First-principles data

Compound, Space group, Method, Result
Hf2FeSi2, P4/mbm, DFT (r2SCAN), enthalpy of formation -0.7 eV atom⁻¹
Si2NF5, P21, r²SCAN+rVV10, shear modulus 19 GPa; modulus of elasticity 46 GPa